Relaxed structures from a DFT study of Pd on Ge's site at the 30° Shockley partial in Ge (Fd-3m)

They can include metastable forms and reference structures, such as a clean host or a free molecule. Learned potentials proposed many of the starting structures, and made any amorphous part.

The defect in the dipole's cell (Ge575Pd), relaxed in r2SCAN:
576
Lattice="21.4749 -19.7064 0.976 20.3655 19.7064 -0.8394 0 0 16.0607" pbc="T T T"
Ge 12.512 9.427 -0.326
Ge 28.773 10.249 -0.294
Ge 17.226 6.145 -0.158
Ge 26.501 6.95 -0.203
Ge 26.476 9.403 -0.208
Ge 14.852 10.237 -0.209
Ge 14.875 12.708 -0.186
Ge 17.282 3.686 -0.089
Ge 24.253 3.677 -0.083
Ge 24.194 6.132 -0.14
Ge 19.548 6.957 -0.133
Ge 19.526 9.416 -0.148
Ge 21.846 10.232 -0.149
Ge 21.852 12.691 -0.118
Ge 17.215 13.518 -0.123
Ge 24.168 13.51 -0.149
Ge 24.203 15.968 -0.08
Ge 21.949 2.856 -0.05
Ge 17.275 15.98 -0.047
Ge 19.615 16.807 -0.025
Ge 19.757 -0.418 0.092
Ge 15.201 0.406 0.079
Ge 22.06 0.401 0.07
Ge 19.892 -2.874 0.201
Ge 12.937 -0.429 0.157
Ge 12.971 -2.901 0.288
Ge 26.865 -2.892 0.297
Ge 29.326 -6.957 0.451
Ge 10.747 -6.303 0.454
Ge 10.741 -3.895 0.457
Ge 31.663 -3.62 0.525
Ge 8.411 -7.025 0.576
Ge 31.66 -6.112 0.566
Ge 6.14 -2.896 0.697
Ge 34.029 -2.846 0.895
Ge 6.201 -0.41 0.874
Ge 3.945 0.428 0.971
Ge 41.275 -0.425 1.098
Ge 38.984 0.416 1.151
Ge 4.229 2.886 1.2
Ge 34.238 -0.392 1.329
Ge 6.599 3.686 1.284
Ge 6.646 6.153 1.374
Ge 34.552 3.761 1.476
Ge 34.579 6.2 1.524
Ge 8.995 6.936 1.589
Ge 29.961 6.99 1.642
Ge 32.249 2.977 1.679
Ge 29.944 9.435 1.677
Ge 11.347 10.261 1.659
Ge 9.599 -0.653 1.796
Ge 11.435 2.81 1.758
Ge 27.733 3.64 1.808
Ge 13.756 3.671 1.839
Ge 13.712 6.138 1.755
Ge 27.679 6.112 1.774
Ge 16.042 6.958 1.834
Ge 16.028 9.423 1.812
Ge 25.315 10.223 1.808
Ge 25.313 12.674 1.838
Ge 18.461 2.861 1.944
Ge 25.424 2.851 1.924
Ge 20.774 3.678 1.945
Ge 20.715 6.135 1.884
Ge 23.028 6.952 1.867
Ge 23.003 9.407 1.855
Ge 18.358 10.236 1.856
Ge 18.373 12.698 1.886
Ge 20.699 13.516 1.9
Ge 30.057 -0.426 2.047
Ge 20.75 15.976 1.974
Ge 23.073 16.806 1.952
Ge 16.291 -0.419 2.139
Ge 23.233 -0.428 2.086
Ge 11.75 0.382 2.137
Ge 18.592 0.407 2.098
Ge 25.522 0.398 2.066
Ge 18.755 -16.819 2.179
Ge 21.08 -15.989 2.163
Ge 21.133 -13.53 2.243
Ge 21.063 -3.696 2.222
Ge 16.423 -2.876 2.231
Ge 23.374 -2.881 2.233
Ge 16.521 -12.691 2.296
Ge 23.46 -12.712 2.264
Ge 23.477 -10.251 2.3
Ge 16.522 -10.241 2.326
Ge 18.833 -9.423 2.291
Ge 18.809 -6.968 2.283
Ge 25.794 -6.976 2.338
Ge 14.172 -6.168 2.344
Ge 21.122 -6.152 2.277
Ge 14.13 -3.712 2.293
Ge 28.082 -3.69 2.346
Ge 32.21 0.625 2.344
Ge 11.895 -9.468 2.444
Ge 25.806 -9.438 2.354
Ge 28.122 -6.154 2.428
Ge 9.581 -3.011 2.432
Ge 30.492 -10.284 2.526
Ge 11.881 -7.026 2.473
Ge 30.409 -2.84 2.458
Ge 32.845 -6.962 2.601
Ge 7.254 -6.217 2.602
Ge 7.275 -3.778 2.65
Ge 35.191 -6.168 2.792
Ge 7.574 0.374 2.801
Ge 35.239 -3.7 2.876
Ge 37.606 -2.898 2.948
Ge 2.826 -0.427 2.968
Ge 0.541 0.416 3.024
Ge 37.883 -0.438 3.159
Ge 35.624 0.398 3.247
Ge 7.799 2.822 3.273
Ge 35.694 2.883 3.427
Ge 10.175 6.079 3.634
Ge 33.427 7.01 3.55
Ge 10.172 3.582 3.692
Ge 31.096 3.876 3.654
Ge 31.091 6.284 3.667
Ge 12.511 6.936 3.737
Ge 12.515 9.42 3.697
Ge 28.789 10.235 3.713
Ge 28.868 2.877 3.843
Ge 26.512 6.948 3.794
Ge 26.483 9.405 3.796
Ge 14.852 10.238 3.809
Ge 14.874 12.71 3.838
Ge 14.951 2.857 3.893
Ge 17.276 3.679 3.931
Ge 24.258 3.679 3.928
Ge 17.219 6.14 3.86
Ge 24.202 6.134 3.87
Ge 19.543 6.955 3.884
Ge 19.524 9.415 3.867
Ge 21.845 10.233 3.866
Ge 21.857 12.693 3.895
Ge 17.213 13.517 3.9
Ge 24.176 13.514 3.863
Ge 24.223 15.973 3.929
Ge 28.898 0.409 4.02
Ge 21.954 2.858 3.962
Ge 17.268 15.978 3.981
Ge 19.605 16.806 3.998
Ge 19.786 -0.417 4.103
Ge 26.635 -0.423 4.11
Ge 15.082 0.404 4.131
Ge 22.079 0.404 4.085
Ge 22.215 -16.818 4.163
Ge 17.63 -15.981 4.212
Ge 24.556 -15.989 4.192
Ge 17.594 -3.696 4.24
Ge 19.896 -2.872 4.217
Ge 12.771 -0.454 4.237
Ge 17.668 -13.524 4.283
Ge 24.617 -13.528 4.275
Ge 19.984 -12.703 4.26
Ge 26.957 -12.717 4.347
Ge 19.991 -10.245 4.295
Ge 15.366 -9.423 4.344
Ge 22.311 -9.429 4.304
Ge 15.345 -6.973 4.34
Ge 22.291 -6.971 4.294
Ge 17.65 -6.15 4.291
Ge 24.612 -6.158 4.328
Ge 24.558 -3.7 4.264
Ge 12.973 -2.903 4.31
Ge 26.872 -2.871 4.311
Ge 13.067 -10.265 4.421
Ge 26.984 -10.248 4.376
Ge 29.323 -9.436 4.503
Ge 29.333 -6.953 4.46
Ge 10.701 -6.175 4.477
Ge 10.684 -3.71 4.489
Ge 31.687 -3.614 4.518
Ge 8.406 -7.023 4.589
Ge 31.673 -6.104 4.566
Ge 6.182 -2.926 4.704
Ge 6.394 -0.458 4.822
Ge 34.076 -2.859 4.882
Ge 4.09 0.406 4.937
Ge 32.306 0.637 4.912
Ge 34.446 -0.421 5.232
Ge 41.23 -0.427 5.158
Ge 38.949 0.417 5.223
Ge 4.252 2.875 5.204
Ge 6.614 3.678 5.279
Ge 6.655 6.148 5.378
Ge 34.586 3.78 5.454
Ge 34.592 6.216 5.532
Ge 32.291 2.995 5.564
Ge 9.001 6.938 5.599
Ge 29.95 7.029 5.707
Ge 29.942 9.462 5.718
Ge 11.344 10.272 5.674
Ge 11.404 2.794 5.789
Ge 27.702 3.71 5.841
Ge 13.7 6.129 5.78
Ge 27.661 6.162 5.808
Ge 16.026 9.417 5.829
Ge 25.315 10.219 5.817
Ge 30.271 -0.369 5.925
Ge 25.415 2.866 5.948
Ge 13.737 3.655 5.863
Ge 20.72 6.136 5.897
Ge 16.034 6.951 5.852
Ge 23.033 6.951 5.88
Ge 23.004 9.405 5.868
Ge 18.358 10.231 5.873
Ge 18.377 12.694 5.902
Ge 25.309 12.67 5.855
Ge 20.704 13.515 5.914
Ge 18.469 2.863 5.958
Ge 20.781 3.68 5.96
Ge 20.758 15.975 5.984
Ge 23.084 16.805 5.961
Ge 16.331 -0.418 6.113
Ge 23.221 -0.421 6.124
Ge 18.624 0.41 6.094
Ge 25.505 0.411 6.104
Ge 18.754 -16.816 6.203
Ge 21.078 -15.983 6.187
Ge 21.068 -3.691 6.239
Ge 16.43 -2.875 6.24
Ge 21.133 -13.524 6.261
Ge 16.532 -12.681 6.305
Ge 23.46 -12.702 6.283
Ge 16.528 -10.232 6.341
Ge 23.481 -10.24 6.316
Ge 18.838 -9.417 6.309
Ge 18.812 -6.963 6.302
Ge 21.125 -6.147 6.295
Ge 14.137 -3.711 6.315
Ge 23.378 -2.874 6.25
Ge 11.576 0.357 6.261
Ge 11.898 -9.46 6.432
Ge 25.812 -9.425 6.37
Ge 11.888 -7.024 6.437
Ge 25.807 -6.959 6.351
Ge 14.18 -6.165 6.353
Ge 28.14 -6.133 6.435
Ge 28.104 -3.661 6.354
Ge 30.438 -2.8 6.432
Ge 30.492 -10.281 6.539
Ge 32.837 -6.949 6.618
Ge 7.248 -6.225 6.623
Ge 9.548 -2.999 6.58
Ge 7.253 -3.788 6.698
Ge 35.183 -6.16 6.814
Ge 35.226 -3.691 6.907
Ge 2.892 -0.426 6.933
Ge 7.389 0.413 6.925
Ge 37.586 -2.887 6.972
Ge 0.604 0.416 7.004
Ge 37.762 -0.417 7.214
Ge 9.528 -0.647 7.257
Ge 35.474 0.453 7.31
Ge 7.763 2.846 7.308
Ge 35.661 2.921 7.447
Ge 31.151 3.736 7.634
Ge 33.435 7.022 7.561
Ge 10.153 3.592 7.714
Ge 10.166 6.087 7.653
Ge 31.135 6.189 7.664
Ge 12.509 9.436 7.715
Ge 28.773 10.257 7.735
Ge 28.872 2.906 7.838
Ge 12.502 6.947 7.757
Ge 26.494 6.973 7.82
Ge 26.473 9.419 7.818
Ge 14.851 10.239 7.824
Ge 29.062 0.459 7.913
Ge 14.968 2.856 7.905
Ge 17.283 3.687 7.944
Ge 17.227 6.145 7.874
Ge 24.194 6.138 7.892
Ge 19.55 6.958 7.9
Ge 19.527 9.416 7.884
Ge 21.848 10.232 7.883
Ge 14.874 12.709 7.85
Ge 21.853 12.691 7.914
Ge 17.215 13.519 7.911
Ge 24.17 13.507 7.882
Ge 21.951 2.859 7.984
Ge 24.253 3.682 7.952
Ge 17.274 15.98 7.988
Ge 24.204 15.966 7.951
Ge 19.616 16.808 8.008
Ge 19.769 -0.414 8.139
Ge 26.768 -0.404 8.074
Ge 15.2 0.407 8.114
Ge 22.077 0.405 8.126
Ge 22.233 -16.818 8.172
Ge 17.617 -15.978 8.23
Ge 24.572 -15.989 8.197
Ge 19.898 -2.869 8.236
Ge 12.936 -0.428 8.19
Ge 17.665 -13.519 8.3
Ge 24.625 -13.527 8.284
Ge 19.983 -12.7 8.278
Ge 19.997 -10.24 8.311
Ge 22.317 -9.421 8.32
Ge 22.303 -6.961 8.308
Ge 17.645 -6.144 8.309
Ge 24.626 -6.145 8.342
Ge 17.593 -3.688 8.258
Ge 24.577 -3.684 8.277
Ge 12.971 -2.899 8.319
Ge 26.899 -2.857 8.324
Ge 26.965 -12.721 8.356
Ge 13.054 -10.239 8.436
Ge 26.988 -10.248 8.389
Ge 15.365 -9.422 8.36
Ge 15.338 -6.971 8.358
Ge 29.324 -9.428 8.516
Ge 29.329 -6.942 8.476
Ge 10.748 -6.3 8.484
Ge 10.741 -3.893 8.487
Ge 31.665 -3.581 8.531
Ge 8.411 -7.019 8.606
Ge 31.662 -6.078 8.581
Ge 6.14 -2.897 8.729
Ge 34.042 -2.83 8.906
Ge 6.2 -0.411 8.906
Ge 3.943 0.428 9.004
Ge 41.284 -0.426 9.14
Ge 38.996 0.417 9.198
Ge 4.23 2.887 9.232
Ge 34.299 -0.378 9.309
Ge 6.6 3.689 9.315
Ge 6.647 6.158 9.405
Ge 34.57 3.786 9.494
Ge 34.593 6.222 9.549
Ge 8.996 6.944 9.62
Ge 32.257 3.052 9.677
Ge 29.963 7.024 9.68
Ge 29.947 9.459 9.711
Ge 11.337 10.294 9.695
Ge 9.598 -0.653 9.825
Ge 11.435 2.811 9.789
Ge 27.713 3.729 9.844
Ge 13.712 6.14 9.787
Ge 27.67 6.176 9.813
Ge 16.028 9.425 9.845
Ge 25.317 10.222 9.844
Ge 13.755 3.673 9.871
Ge 20.717 6.136 9.917
Ge 16.042 6.961 9.865
Ge 23.031 6.953 9.902
Ge 23.005 9.407 9.887
Ge 18.358 10.237 9.888
Ge 18.372 12.7 9.92
Ge 25.315 12.673 9.871
Ge 20.7 13.516 9.932
Ge 30.11 -0.356 9.98
Ge 18.464 2.863 9.976
Ge 25.436 2.867 9.961
Ge 20.778 3.679 9.98
Ge 20.749 15.976 10.007
Ge 23.073 16.804 9.984
Ge 23.311 -0.41 10.13
Ge 18.594 0.409 10.135
Ge 25.636 0.416 10.108
Ge 18.764 -16.816 10.208
Ge 21.087 -15.986 10.194
Ge 16.292 -0.418 10.173
Ge 11.747 0.383 10.169
Ge 32.271 0.684 10.193
Ge 21.138 -13.526 10.274
Ge 16.533 -12.677 10.324
Ge 23.465 -12.705 10.295
Ge 23.484 -10.242 10.331
Ge 18.843 -9.411 10.321
Ge 18.821 -6.957 10.313
Ge 21.136 -6.139 10.308
Ge 14.131 -3.708 10.324
Ge 21.084 -3.682 10.253
Ge 16.424 -2.873 10.262
Ge 23.402 -2.865 10.268
Ge 16.532 -10.228 10.356
Ge 25.813 -9.425 10.384
Ge 25.807 -6.959 10.368
Ge 14.175 -6.162 10.375
Ge 28.103 -3.66 10.379
Ge 11.9 -9.455 10.476
Ge 11.884 -7.017 10.504
Ge 28.134 -6.13 10.455
Ge 9.581 -3.011 10.462
Ge 30.416 -2.775 10.464
Ge 30.49 -10.272 10.555
Ge 32.824 -6.912 10.641
Ge 7.256 -6.219 10.636
Ge 7.276 -3.78 10.682
Ge 35.182 -6.154 10.823
Ge 7.574 0.375 10.831
Ge 35.222 -3.688 10.909
Ge 37.595 -2.895 10.98
Ge 2.827 -0.428 11.005
Ge 0.542 0.416 11.065
Ge 37.869 -0.437 11.201
Ge 35.601 0.401 11.285
Ge 7.8 2.824 11.304
Ge 35.693 2.885 11.447
Ge 33.442 7.025 11.579
Ge 10.171 3.584 11.721
Ge 31.118 3.912 11.68
Ge 10.175 6.083 11.662
Ge 31.108 6.312 11.696
Ge 12.511 9.432 11.722
Ge 28.883 2.952 11.841
Ge 12.509 6.944 11.765
Ge 26.514 6.956 11.846
Ge 26.483 9.41 11.84
Ge 14.849 10.246 11.839
Ge 28.791 10.235 11.754
Ge 14.952 2.856 11.922
Ge 17.22 6.14 11.89
Ge 24.206 6.135 11.905
Ge 19.543 6.955 11.915
Ge 19.525 9.415 11.897
Ge 21.847 10.233 11.898
Ge 14.866 12.719 11.868
Ge 21.859 12.692 11.926
Ge 17.208 13.52 11.931
Ge 24.178 13.511 11.896
Ge 29.105 0.515 12.028
Ge 21.961 2.86 11.996
Ge 17.275 3.68 11.961
Ge 24.266 3.679 11.967
Ge 17.258 15.982 12.013
Ge 24.224 15.971 11.961
Ge 19.598 16.807 12.029
Ge 19.806 -0.413 12.129
Ge 22.109 0.406 12.111
Ge 22.216 -16.818 12.196
Ge 17.631 -15.98 12.237
Ge 24.557 -15.987 12.224
Ge 19.903 -2.868 12.246
Ge 26.808 -0.386 12.182
Ge 15.077 0.403 12.16
Ge 17.67 -13.522 12.313
Ge 24.618 -13.525 12.306
Ge 19.986 -12.699 12.291
Ge 19.997 -10.238 12.326
Ge 22.318 -9.419 12.335
Ge 22.304 -6.958 12.325
Ge 17.655 -6.145 12.321
Ge 17.599 -3.692 12.269
Ge 24.593 -3.675 12.299
Ge 12.972 -2.902 12.341
Ge 12.768 -0.454 12.266
Ge 26.959 -12.712 12.377
Ge 26.986 -10.24 12.406
Ge 15.373 -9.415 12.374
Ge 15.35 -6.966 12.37
Ge 24.629 -6.139 12.36
Ge 26.921 -2.846 12.364
Ge 13.076 -10.254 12.452
Ge 29.324 -9.424 12.534
Ge 29.332 -6.936 12.494
Ge 10.701 -6.173 12.51
Ge 10.684 -3.71 12.52
Ge 8.408 -7.023 12.625
Ge 31.647 -6.031 12.615
Ge 31.636 -3.492 12.601
Ge 6.183 -2.927 12.735
Ge 32.185 0.596 12.708
Ge 34.057 -2.843 12.919
Ge 6.397 -0.459 12.853
Ge 4.094 0.406 12.968
Ge 41.216 -0.427 13.195
Ge 4.252 2.876 13.235
Ge 34.354 -0.405 13.251
Ge 38.926 0.416 13.266
Ge 6.614 3.678 13.309
Ge 6.655 6.15 13.408
Ge 34.571 3.756 13.473
Ge 32.284 2.921 13.562
Ge 34.585 6.198 13.561
Ge 9.001 6.94 13.628
Ge 29.96 7.008 13.749
Ge 11.34 10.28 13.7
Ge 11.404 2.794 13.818
Ge 13.701 6.128 13.804
Ge 29.946 9.448 13.756
Ge 13.738 3.654 13.889
Ge 27.728 3.674 13.889
Ge 20.719 6.136 13.927
Ge 27.674 6.136 13.851
Ge 16.034 6.952 13.88
Ge 23.033 6.951 13.911
Ge 16.025 9.418 13.855
Ge 23.003 9.405 13.9
Ge 18.357 10.232 13.901
Ge 25.315 10.218 13.858
Ge 18.376 12.694 13.93
Ge 25.309 12.669 13.891
Ge 20.703 13.515 13.942
Pd 30.319 -0.309 13.974
Ge 18.468 2.863 13.986
Ge 25.429 2.857 13.982
Ge 20.78 3.679 13.989
Ge 20.757 15.975 14.013
Ge 23.083 16.806 13.99
Ge 16.33 -0.42 14.136
Ge 23.254 -0.421 14.145
Ge 18.622 0.409 14.112
Ge 25.555 0.402 14.135
Ge 18.744 -16.817 14.235
Ge 21.072 -15.984 14.218
Ge 21.131 -13.525 14.292
Ge 16.525 -12.691 14.335
Ge 23.458 -12.701 14.313
Ge 23.482 -10.239 14.347
Ge 18.836 -9.42 14.339
Ge 18.812 -6.965 14.332
Ge 21.125 -6.148 14.324
Ge 14.136 -3.713 14.345
Ge 21.071 -3.691 14.267
Ge 16.429 -2.876 14.268
Ge 23.383 -2.876 14.279
Ge 11.576 0.357 14.291
Ge 16.525 -10.239 14.371
Ge 25.813 -9.422 14.401
Ge 25.81 -6.954 14.385
Ge 14.18 -6.167 14.383
Ge 28.141 -3.65 14.408
Ge 11.898 -9.466 14.465
Ge 11.887 -7.028 14.469
Ge 28.144 -6.128 14.476
Ge 30.491 -10.278 14.568
Ge 32.825 -6.933 14.642
Ge 9.548 -2.999 14.611
Ge 30.428 -2.665 14.597
Ge 7.248 -6.225 14.657
Ge 7.254 -3.788 14.731
Ge 35.173 -6.153 14.846
Ge 35.211 -3.682 14.94
Ge 37.572 -2.886 15.005
Ge 2.892 -0.425 14.961
Ge 0.604 0.416 15.031
Ge 7.392 0.413 14.955
Ge 37.701 -0.413 15.245
Ge 9.529 -0.647 15.289
Ge 7.764 2.846 15.338
Ge 35.382 0.452 15.351
Ge 35.638 2.914 15.481
Ge 33.424 6.992 15.592
Ge 10.154 3.591 15.743
Ge 31.153 3.639 15.662
Ge 10.166 6.086 15.681
Ge 31.135 6.119 15.698
Ge 28.895 2.745 15.85
Ge 12.504 6.941 15.781
Ge 14.966 2.855 15.933
Ge 29.049 0.233 15.965
Ge 22.229 -16.818 16.202
Ge 24.568 -15.991 16.226
Ge 26.717 -0.443 16.157
Ge 17.601 -15.987 16.262
Ge 17.655 -13.528 16.331
Ge 24.623 -13.529 16.313
Ge 19.974 -12.708 16.308
Ge 19.989 -10.25 16.342
Ge 22.29 -6.976 16.339
Ge 17.639 -6.152 16.338
Ge 17.587 -3.694 16.285
Ge 24.552 -3.711 16.31
Ge 26.963 -12.725 16.386
Ge 26.984 -10.253 16.419
Ge 15.357 -9.436 16.39
Ge 22.309 -9.433 16.351
Ge 15.332 -6.982 16.388
Ge 24.611 -6.165 16.374
Ge 13.047 -10.261 16.467
Ge 29.321 -9.441 16.549
